Simulation summary

LAK on r²SCAN geometries run on InGaZnO4 quenched into the amorphous state at 3 K ps⁻¹, Zn atom (neighbours O at 2.02, 2.06, 2.07 and 2.12 Å; H at 1.72 Å; nearest metal Zn at 2.82 Å; 1.72 Å from the defect) at an O vacancy holding one H (charge +1; as H on metal; the missing O was bonded to 2 Ga and 1 Zn; nearest metals Ga at 1.8 Å, Ga at 2.0 Å, Zn at 2.7 Å, Zn at 2.9 Å and Zn at 3.2 Å) (remark: such values missed their lab check; a learned potential made the glass) finished: quadrupole coupling C_Q of ⁶⁷Zn = 17.9 MHz, field-gradient asymmetry η = 0.25